{"formula": "Bi₂AlRuO₆", "sg": "R3", "case": "1/1 superlattice", "xc": "DFT-PBE", "ρ [g/cm^3]": 8.867, "mean nearest-neighbour distance [Å]": 2.041, "unit-cell parameter a [Å]": 5.605, "unit cell dimension c [Å]": 13.26, "average nearest-neighbor distance around Ru (CN = 6) [Å]": 2.077, "average nearest-neighbor distance around Al (CN = 6) [Å]": 1.940}
{"formula": "WSe₂", "case": "sheet, parallel-stacked bilayer, Se on top of Se", "xc": "DFT-PBE", "electron affinity (EA) [eV]": 3.49}
{"formula": "ordered Ga₀.₅Al₀.₂₅In₀.₂₅P", "sg": "P4̄2m", "case": "1/1 superlattice", "xc": "PBE+D3(BJ)", "theoretical band gap Eg [eV]": 1.36}
{"formula": "Ca₂ScReO₆", "sg": "Fm3̄m", "xc": "SevenNet-l3i5 (machine-learned potential)", "cell volume per atom [Å³/atom]": 12.8}
{"formula": "heazlewoodite (Ni₃S₂)", "xc": "DFT-PBE", "DOS within ~0.4 eV of EF [states/eV per atom]": 0.461}
{"formula": "ordered GaSe₀.₅S₀.₅", "case": "sheet, bilayer, parallel stacking, Se over Ga", "xc": "PBE+D3(BJ)", "unit-cell parameter a [Å]": 3.693, "mean nearest-neighbour distance [Å]": 2.419, "thickness between the outermost atoms [Å]": 12.60, "center-to-center interlayer distance [Å]": 7.854}
{"formula": "ZrS₂", "case": "sheet, bilayer, 180° twist, S above subsurface S", "xc": "PBE+D3(BJ)", "interlayer binding energy Eb of the two sheets [J/m^2]": 0.360}
{"formula": "ordered In₀.₅Ga₀.₂₅Al₀.₂₅Sb₀.₅As₀.₅", "sg": "P4̄m2", "case": "4/4 superlattice", "xc": "PET-MAD-S 1.6 (machine-learned potential)", "second-order elastic constant C44 [GPa]": 35.29, "VRH Poisson's ratio": 0.278, "calculated Vickers hardness (empirical relation) [GPa]": 4.137, "longitudinal sound speed in the polycrystalline material [km s⁻¹]": 4.135, "transverse sound velocity vt of the polycrystalline aggregate [km s⁻¹]": 2.292, "θD^el [K]": 248.4}
{"formula": "ZrSeTe", "case": "sheet", "xc": "DFT (r2SCAN)", "remark": "doubtful: it includes the strain energy of another functional's geometry", "formation energy from the elements [eV/atom]": -1.17}
{"formula": "ordered In₀.₅Ga₀.₅S", "case": "sheet", "xc": "PBE+D3(BJ)", "remark": "doubtful", "electron affinity (EA) [eV]": 4.54}
{"formula": "ZrTi", "sg": "P-6m2", "case": "1 + 1 superlattice", "xc": "DFT (r2SCAN)", "cell volume per atom [Å³/atom]": 20.4}
{"formula": "PtSSe", "case": "sheet, bilayer, parallel stacking, Se over S", "xc": "PBE+D3(BJ)", "interlayer binding energy Eb of the two sheets [J/m^2]": 0.283}